Computed values

When Sr₂TiSiO₆ (No. 225) is calculated with HSE06, the calculated band gap is 4.02 eV.
We ran HSE06 with spin-orbit coupling on Zn₃As₂ (No. 41) and found that its calculated band gap is 0.44 eV. Experimentally, Zn3As2 (α) has a band gap of 0.93 eV (298 K).